compound; symmetry; case; method; remark; result
amorphous-phase In2O3; -; "O atom (bonded to 4 In; 2.78 Å from the defect) at an O vacancy holding one H (charge +1; as H on metal; the missing O was bonded to 4 In; nearest metals In at 2.3 Å, In at 2.4 Å, In at 2.5 Å, In at 2.5 Å and In at 3.0 Å)"; HSE06 on r2SCAN geometries; "such values missed their lab check; a learned potential made the glass"; quadrupole coupling C_Q of ¹⁷O 2.18 MHz
diamond-cubic Ge; -; fluorine interstitial adjacent to an oxygen interstitial, at the experimental lattice constant, q = -1, point group Cs; GGA-PBEsol; the cell may be too small; "mean distance from O to 2 Ge neighbours (for the defect's O, 64-site cell, one k-point) 1.790 Å; bond length F-Ge (the shortest at the defect, 64-site cell, one k-point) 2.257 Å"
GaAl7N8; Cm; Pt on Ga's site, an ordered alloy; r2SCAN with HSE06 band edges; "spin-orbit coupling matters here, and is left out; less sure for a partly filled d or f shell; the host's gap may be too narrow"; "transition level above valence band (-1/-2) 3.66 eV; transition level below conduction band (-1/-2) 1.57 eV"
a 4-atom Sb cluster on α-cristobalite SiO2(101) with 2.4 OSiMe3 and 2.4 OH per nm²; -; unreacted with the surface; r2SCAN+rVV10; "this method missed its lab check; may include a change of the surface itself; the flat form isn't level"; energy of the heaped or upright form less the flat-lying form -1.76 eV
diamond(111) surface terminated by one H atom on every top-layer C atom; -; reaction C-H* + ZnEt2 → C-ZnEt* + C2H6 (ligand exchange on a hydrogen-ended surface), surface supercell of 0.88 nm²; r2SCAN+rVV10; -; "Bader charge of the reacting H atom at the transition state 0.08 e; Bader charge of the reacting Zn atom at the transition state 0.89 e"
3C-SiC; F-43m; carbon antisite on the silicon site adjacent to an oxygen dopant on a carbon site, 3C polytype, defect charge +1, C_3v-symmetric configuration; HSE06 at r2SCAN's lattice; -; "mean distance from C to 3 C neighbours (for the defect's C) 1.565 Å; mean distance from O to 3 Si neighbours (for the defect's O) 1.837 Å"
reaction Ru(Me-amd)2(CO)2* + O* → Ru(Me-amd)2(CO)* + CO2* on Ru(0001) precovered with 5.0 O per nm²; -; 1.59 nm² cell, Me-amd: N,N'-dimethylacetamidinate; harmonic transition-state theory on rev-vdW-DF2; "this method missed its lab check on clean surfaces' barriers; the barrier may be far too high, as the path may not begin at the reactant's lowest pose; a lower path, on which other bonds change too, may exist; the barrier may be too low, as DFT didn't follow the whole path; DFT didn't follow the whole path; may be too fast, as any rise to the separated fragments isn't counted"; "log10 of the forward rate constant in s⁻¹ (200 °C, per site at unit coverages) -13.6; log10 of the forward rate constant in s⁻¹ (300 °C, per site at unit coverages) -8.6; log10 of the forward rate constant in s⁻¹ (400 °C, per site at unit coverages) -5.1"
amorphous SiOₓ with x = 1.75 (modelled as Si40O70); -; one triplet O2 molecule, at one cell's lowest site, centred 2.97 Å from the nearest atom of the undisturbed glass, closest contact O to O 3.02 Å; r2SCAN+rVV10; "not checked against measurements; the glass is a bond-switching model; the search can miss sites where the gas takes an electron or reacts"; "solution energy (from the free gas, negative if bound) -0.30 eV; zero-point correction to the solution energy 0.02 eV"
an extra N atom in amorphous Ta50C25N25; -; mean over cells, most stable site half filled in equilibrium with ideal N2 gas; r²SCAN; "not checked against measurements; a most stable site has a host atom moved to another place, and a lower one may have been missed; a cell of the glass isn't fully settled; a learned potential made the glass"; "log10 of the gas pressure in bar (25 °C) -56.1; log10 of the gas pressure in bar (100 °C) -42.9; log10 of the gas pressure in bar (400 °C) -19.8"
CH3CH2OH* → CH3CH2O* + H* on Mo(110) precovered with 8.9 Cl/nm²; -; A = 1.12 nm²; RPBE//rev-vdW-DF2; "not checked against measurements; the layer rearranges into a higher form than its reference, and a lower one may exist"; reaction energy (each species adsorbed separately) 0.68 eV
adsorbate-free Al(111) surface; -; ordered monolayer of the phosphonic acid C12H24F3O3P (R-PO(OH)2 → RPO3H* + ½ H2, R = 12,12,12-trifluorododecyl), molecules packed at 3.63 per nm², 1 to a cell; optB88-vdW on rev-vdW-DF2 geometries; "not checked against measurements; a thicker slab binds a little more weakly"; reaction energy per molecule (from the uncoated surface and the gas, negative if favourable) -4.09 eV
amorphous InGaZnO4 with an amorphous SiO2 overlayer (model #2); -; "Si atom (bonded to 3 O at 1.61 to 1.62 Å and 1 N at 1.69 Å; bonded to the added N; 5.2 Å into the amorphous SiO2 from the other interface) at an O vacancy with added NH (charge 0; 6.3 Å into the amorphous SiO2 from the interface) in a stack"; r2SCAN ΔSCF on HSE06 geometries; "atoms' shifts narrowly missed their lab check; one small model of the interface; the frozen core made Si's shifts 12% too large in test molecules"; core-level Si 2p binding-energy shift (relative to the same atom without the defect) -0.42 eV